| crystal | symmetry | functional | remark | total energy with respect to the Pmc21-ordered phase [meV/atom] |
|---|---|---|---|---|
| InGaAsP | Cm | HSE03 | doubtful: it includes the strain energy of another functional's geometry | 11.56 |
| Cd2SSe | Cc, no. 9 | PBE+D3(BJ) | - | 2.423 |